First-principles data

gas-phase reaction Hf(vinyl)4 → HfH(vinyl)3 + C2H2 | CCSD(T)//PBE0-D3(BJ) (remark: not checked against measurements) | enthalpy of reaction at 298 K 177.6 kJ/mol
fluorinated β-Ga2O3(010), θ(F) = 11.6 nm⁻², reaction Ga* + F* + Hacnac(g) → Ga(acnac)* + HF(g) (acnac = 4-iminopent-2-en-2-olate) at a top Ga atom (originally bonded to 3 F and 2 O), 1.37 nm² cell | HSE06-D3(BJ)//r2SCAN+rVV10 (remark: not checked against measurements; the surface is metastable, as it has a lower form) | reaction energy of ligand uptake -1.40 eV
Li2AuIn (#216) | TASK (remark: not checked against measurements) | areal ballistic conductance for transport normal to the (001) plane 0.763 ×10¹⁵ S/m² | areal ballistic conductance for transport normal to the (110) plane 0.743 ×10¹⁵ S/m² | areal ballistic conductance for transport normal to the (111) plane 0.758 ×10¹⁵ S/m² | orientation-averaged ballistic conductance per unit area 0.754 ×10¹⁵ S/m²
Sn in place of one Ni atom 5.0 Å below the Ni/Si-terminated NiSi(010) surface, axes b < a < c | r2SCAN+rVV10 on rescaled rev-vdW-DF2 geometries (remark: the same calculation in rev-vdW-DF2 missed its lab check on pure metals) | substitution energy (Sn taken from solid α-Sn, Ni returned to ferromagnetic solid Ni) 4.21 eV
isolated slab with 7 metal-atom layers built from bulk ferroelectric Pca21 ZrO2 in the (101) orientation, polar axis c, bare | r2SCAN+rVV10 (remark: not checked against measurements; it may have no barrier to the lower form; only metastable) | average cation Bader charge in cation layer 1 (counted from the positive polar surface) 2.57 e | average cation Bader charge in cation layer 2 (counted from the positive polar surface) 2.64 e | average cation Bader charge in cation layer 3 (counted from the positive polar surface) 2.67 e | average cation Bader charge in cation layer 4 (counted from the positive polar surface) 2.68 e | average cation Bader charge in cation layer 5 (counted from the positive polar surface) 2.69 e | average cation Bader charge in cation layer 6 (counted from the positive polar surface) 2.67 e
pair of neutral V and Se atoms in vacuum, lowest electronic state found, head-on collision, by centre-of-mass energy | scalar-relativistic CCSD(T) (remark: not checked against measurements; less sure, as one determinant describes the pair poorly) | classical turning point at 30 eV 1.287 Å
copper at a Σ5 coincidence-site-lattice symmetric tilt boundary in fcc Rh, (210) plane and [001] tilt axis, 1.24 solute atoms per nm² | DFT-PBEsol (remark: the same calculation in r2SCAN missed its lab check) | ΔE_seg of the lowest-energy segregation site vs. the most stable bulk Rh site (negative = favourable) -0.27 eV
substitutional Sn atom in the top layer of Mo(100) | r2SCAN+rVV10 on rescaled rev-vdW-DF2 geometries (remark: the same calculation in rev-vdW-DF2 missed its lab check on pure metals) | substitution energy E_sub (Sn from solid α-Sn, Mo to solid Mo) -2.01 eV | segregation energy E_seg with respect to the same type of site at a depth of 4.6 Å (negative if this site is favoured) -2.97 eV
organosilicate glass (SiCOH) with CH3/Si = 1 (Si22C22O33H66 model), one NH3 molecule, at one cell's lowest site, centred 2.51 Å from the nearest atom of the undisturbed glass, closest contact H to O 2.35 Å, at rest | r2SCAN+rVV10 (remark: the glass is a bond-switching model) | Bader charge q_mol of the molecule 0.02 e | maximum intramolecular bond distance 1.020 Å | maximum atomic displacement of the glass 0.23 Å | energy cost of deforming the glass 0.02 eV
RuCp2 adsorbed on α-quartz SiO2(0001) with 9.7 geminal silanols per nm², coverage 0.70 per nm², intact | r2SCAN+rVV10 | shortest nonbonded distance from Ru of the adsorbed species to H of the substrate surface 2.55 Å | largest-magnitude change in Ru-C bond length on adsorption (signed) 0.016 Å
aqueous deprotonation step [Si(H2SiO4)(OH)3]⁻ → [SiO(H2SiO4)(OH)2]²⁻ + H⁺, ligand, in any protonation state: silicate | PBE0-D3(BJ)/SMD//B3LYP-D4 with no outer waters and a literature proton hydration energy (remark: the same calculation in ωB97M-V/SMD missed its lab check; the method's mean absolute error on like measurements is 4.1 log units) | negative base-10 logarithm of the acid dissociation constant at 25 °C 18.0
amorphous In-Ga oxide (In:Ga = 1:5), O atom (bonded to 2 In and 1 Ga; 2.73 Å from the defect) at an O vacancy holding one H (charge -1; as H on metal; the missing O was bonded to 3 Ga; nearest metals Ga at 1.8 Å, Ga at 1.9 Å, Ga at 2.2 Å, Ga at 3.3 Å and Ga at 3.9 Å) | DFT-r2SCAN (remark: such values missed their lab check; a learned potential made the glass; metals trap two of the electrons, and in HSE06 such forms are almost never as stable as charge +1) | ¹⁷O QCC (C_Q) 5.74 MHz | quadrupolar asymmetry parameter η_Q 0.54